| formula | case | functional | remark | result |
|---|---|---|---|---|
| a-SiO2/a-InGaZnO4 stack | In atom (bonded to 5 O at 2.04 to 2.37 Å; 2.9 Å from the defect's centre; 2.2 Å into the amorphous InGaZnO4 from the interface) at a Ga vacancy with added H (charge 0; 2.8 Å into the amorphous InGaZnO4 from the interface) in a stack | PBEsol ΔSCF on HSE06 geometries | atoms' shifts narrowly missed their lab check; one small model of the interface; includes a wider rearrangement of the stack | change in the same atom's In 3d binding energy on introducing the defect 0.64 eV; initial-state term of ΔEB(In 3d) relative to the same atom in the defect-free model 0.72 eV; In 3d chemical shift due to final-state effects, relative to the same atom in the defect-free system -0.08 eV |
| a-InGaZnO4 (cooling rate 3 K/ps) | In atom (neighbours O at 2.04, 2.14, 2.28, 2.41 and 2.58 Å; H at 1.78 Å; nearest metal In at 3.14 Å; 1.78 Å from the defect) at an O vacancy with one H 3.6 Å away (charge -1; as H on metal; the missing O was bonded to 2 In and 1 Zn; the metals nearest to the vacant site are Zn at 1.4 Å, Ga at 1.5 Å, In at 2.4 Å, Zn at 2.9 Å and Zn at 3.5 Å) | HSE06 ΔSCF on r2SCAN geometries | not checked against measurements; a learned potential made the glass; metals trap two of the electrons, and in HSE06 such forms are almost never as stable as charge +1; without the cell's charged background, about 0.2 eV higher per unit of positive charge | indium 3d core-level binding energy minus its mean value in the film without defects 0.22 eV |
| a-In-Ga-O (cation ratio In:Ga = 3:1) | metal atom (of those within 4 Å) whose 1s level changes most at interstitial H (charge +1) | r2SCAN ΔSCF | not checked against measurements; a learned potential made the glass; without the cell's charged background, about 0.2 eV higher per unit of positive charge; some sites include a lasting rearrangement of the glass | ΔEB(In 3d) relative to the In average in the defect-free film (mean of 25 sites where the atom is In) 0.19 eV; lowest In 3d chemical shift from the mean indium binding energy in the defect-free film (25 sites where the atom is indium) -0.44 eV; ΔBE(In 3d) relative to the In mean in the defect-free film (max of 25 In sites) 0.75 eV; average In 3d binding energy shift of the 8 In atoms coordinated by 5 O, with respect to the In average in the defect-free film 0.25 eV; average In 3d binding energy shift of the 15 In atoms coordinated by 6 O, with respect to the In average in the defect-free film 0.13 eV |
| a-In-Zn-O (cation ratio In:Zn = 2:1) | In atom (with a share of the trapped electrons; neighbours O at 2.10, 2.10 and 2.34 Å; H at 2.39 Å; nearest metal In at 2.78 Å; 1.41 Å from the defect) at an O vacancy holding one H (charge -1; as H on metal; the missing O was bonded to 2 In and 1 Zn; nearest metals In at 1.4 Å, In at 2.0 Å, Zn at 3.1 Å, Zn at 3.2 Å and In at 3.7 Å) | LAK ΔSCF on r2SCAN geometries | not checked against measurements; a learned potential made the glass; metals trap two of the electrons, and in HSE06 such forms are almost never as stable as charge +1; includes a lasting rearrangement of the glass; without the cell's charged background, about 0.2 eV higher per unit of positive charge | indium 3d core-level binding energy minus its mean value in the film without defects 0.09 eV |
| a-In-Ga-O (cation ratio In:Ga = 2:1) | In atom (with a share of the trapped electrons; neighbours O at 2.09, 2.13, 2.24 and 2.31 Å; nearest metal Ga at 2.95 Å; 2.21 Å from the defect) at an O vacancy holding one H (charge -1; as H on metal; the missing O was bonded to 4 In; nearest metals In at 2.1 Å, In at 2.2 Å, In at 2.3 Å, In at 2.4 Å and Ga at 2.7 Å) | HSE06 ΔSCF on r2SCAN geometries | not checked against measurements; a learned potential made the glass; it may ionize in a larger cell; metals trap two of the electrons, and in HSE06 such forms are almost never as stable as charge +1; without the cell's charged background, about 0.2 eV higher per unit of positive charge | indium 3d core-level binding energy minus its mean value in the film without defects -0.82 eV |
| amorphous In-Ga-Zn oxide (In:Ga:Zn = 5:1:3) | In atom (neighbours O at 2.12, 2.14, 2.18, 2.19, 2.44 and 2.59 Å; nearest metal Zn at 3.31 Å; 2.68 Å from the defect) at interstitial H (charge +1; as a hydroxyl; nearest metals In at 2.6 Å, In at 2.6 Å, In at 2.7 Å, In at 2.7 Å and In at 2.8 Å) | r2SCAN ΔSCF | not checked against measurements; a learned potential made the glass; without the cell's charged background, about 0.2 eV higher per unit of positive charge | indium 3d core-level binding energy minus its mean value in the film without defects 0.34 eV |
| romarchite (SnO) | vacancy–In defect pair (V_O–In_Sn), charge +1, atom: In with 3 O at 2.28 to 2.41 Å, part of the defect | r2SCAN ΔSCF | such values missed their lab check, which had only other elements | In 3d XPS chemical shift vs. In on the Sn site (q = -1) 0.54 eV; initial-state In 3d binding-energy shift with respect to the In_Sn defect with charge -1 0.59 eV; final-state contribution to the In 3d core-level shift relative to In on the Sn site in charge state -1 -0.05 eV |
| amorphous InGaZnO_x (In/Ga/Zn molar ratio 2/1/3) | In atom (neighbours O at 2.08, 2.13, 2.16, 2.18, 2.29 and 2.33 Å; nearest metal In at 3.14 Å), defect-free, quenched sample 5 | r2SCAN ΔSCF | not checked against measurements; a learned potential made the glass | indium 3d core-level binding energy minus its mean value in the film without defects -0.27 eV |
| amorphous In-Ga-Zn oxide (In:Ga:Zn = 1:1:2) | In atom (with a share of the trapped electrons; neighbours O at 2.11, 2.14, 2.29 and 2.30 Å; nearest metal Ga at 2.67 Å; 1.62 Å from the defect) at an O vacancy (charge 0; the missing O was bonded to 1 In, 1 Ga and 2 Zn; nearest metals Ga at 1.6 Å, In at 1.6 Å, Zn at 2.7 Å, Zn at 2.9 Å and Ga at 3.1 Å) | LAK ΔSCF on r2SCAN geometries | not checked against measurements; a learned potential made the glass | indium 3d core-level binding energy minus its mean value in the film without defects -0.22 eV |
| amorphous InGaZnO_x (In/Ga/Zn molar ratio 2/3/1) | In atom (with a share of the trapped electrons; neighbours O at 2.05, 2.13 and 2.18 Å; nearest metal Ga at 2.58 Å; 2.48 Å from the defect) at an O vacancy holding one H (charge -1; as H on metal; the missing O was bonded to 3 In; nearest metals In at 1.8 Å, In at 2.3 Å, In at 2.5 Å, Zn at 2.9 Å and Ga at 3.0 Å) | LAK ΔSCF on r2SCAN geometries | not checked against measurements; a learned potential made the glass; metals trap two of the electrons, and in HSE06 such forms are almost never as stable as charge +1; without the cell's charged background, about 0.2 eV higher per unit of positive charge | indium 3d core-level binding energy minus its mean value in the film without defects -0.53 eV |
| amorphous InGaZnO_x (In/Ga/Zn molar ratio 2/1/2) | In atom (neighbours O at 2.08, 2.26, 2.27, 2.28 and 2.31 Å; H at 1.83 Å; nearest metal Ga at 3.22 Å; 1.83 Å from the defect) at interstitial H (charge -1; as H on metal; nearest metals In at 1.8 Å, In at 2.2 Å, Ga at 2.7 Å, Zn at 2.8 Å and Ga at 2.9 Å) | r2SCAN ΔSCF | not checked against measurements; a learned potential made the glass; usually not the lowest form at this charge; without the cell's charged background, about 0.2 eV higher per unit of positive charge | indium 3d core-level binding energy minus its mean value in the film without defects -0.08 eV |
| amorphous In-Ga-Zn oxide (In:Ga:Zn = 3:1:2) | metal with a share of the trapped electrons at an O vacancy (charge 0) | r2SCAN ΔSCF | not checked against measurements; a learned potential made the glass; some sites may ionize in a larger cell; some sites include a lasting rearrangement of the glass | ΔEB(In 3d) relative to the In average in the defect-free film (mean of 31 sites where the atom is In) -0.34 eV; lowest In 3d chemical shift from the mean indium binding energy in the defect-free film (31 sites where the atom is indium) -0.76 eV; ΔBE(In 3d) relative to the In mean in the defect-free film (max of 31 In sites) 0.03 eV; 1-standard-deviation spread of the In 3d XPS chemical shift over the 31 sites at which that atom is indium 0.21 eV; average In 3d binding energy shift of the 6 In atoms coordinated by 3 O, with respect to the In average in the defect-free film -0.38 eV; average In 3d binding energy shift of the 14 In atoms coordinated by 4 O, with respect to the In average in the defect-free film -0.36 eV |
| amorphous InGaZnO_x (In/Ga/Zn molar ratio 1/2/1) | metal with a share of the trapped electrons at an O vacancy (charge 0) | HSE06 ΔSCF on r2SCAN geometries | not checked against measurements; a learned potential made the glass; some sites include a lasting rearrangement of the glass | ΔEB(In 3d) relative to the In average in the defect-free film (mean of 17 sites where the atom is In) -0.39 eV; lowest In 3d chemical shift from the mean indium binding energy in the defect-free film (17 sites where the atom is indium) -1.02 eV; ΔBE(In 3d) relative to the In mean in the defect-free film (max of 17 In sites) 0.20 eV; 1-standard-deviation spread of the In 3d XPS chemical shift over the 17 sites at which that atom is indium 0.36 eV; average In 3d binding energy shift of the 3 In atoms coordinated by 3 O, with respect to the In average in the defect-free film -0.26 eV; average In 3d binding energy shift of the 10 In atoms coordinated by 4 O, with respect to the In average in the defect-free film -0.35 eV |
| amorphous InGaZnO_x (In/Ga/Zn molar ratio 3/2/1) | In atom (with a share of the trapped electrons; neighbours O at 2.13, 2.14, 2.35, 2.37 and 2.48 Å; nearest metal In at 2.98 Å; 5.54 Å from the defect) at interstitial H (charge -1; as a hydroxyl; nearest metals Ga at 2.5 Å, Ga at 2.6 Å, Ga at 2.6 Å, In at 2.8 Å and In at 2.8 Å) | HSE06 ΔSCF on r2SCAN geometries | not checked against measurements; a learned potential made the glass; it may ionize in a larger cell; metals trap two of the electrons, and in HSE06 such forms are almost never as stable as charge +1; includes a lasting rearrangement of the glass; without the cell's charged background, about 0.2 eV higher per unit of positive charge | indium 3d core-level binding energy minus its mean value in the film without defects -0.52 eV |
| amorphous InGaZnO_x (In/Ga/Zn molar ratio 2/1/1) | In atom (with a share of the trapped electrons; neighbours O at 2.11, 2.13, 2.26, 2.42 and 2.47 Å; nearest metal In at 2.79 Å; 2.28 Å from the defect) at an O vacancy holding one H (charge -1; as H on metal; the missing O was bonded to 3 In and 1 Zn; nearest metals In at 1.8 Å, In at 2.1 Å, Zn at 2.2 Å, In at 2.3 Å and Ga at 3.2 Å) | HSE06 ΔSCF on r2SCAN geometries | not checked against measurements; a learned potential made the glass; it may ionize in a larger cell; metals trap two of the electrons, and in HSE06 such forms are almost never as stable as charge +1; without the cell's charged background, about 0.2 eV higher per unit of positive charge | indium 3d core-level binding energy minus its mean value in the film without defects -0.57 eV |